Computed values

[r²SCAN] monoclinic intermetallic Ru5Rh (space group No. 12): calculated band gap = 0.00 eV
[r²SCAN+SOC] tetragonal intermetallic BaSr3Pd (space group No. 107), (100) slab, thickness t = 6.0 Å: electron work function = 2.41 eV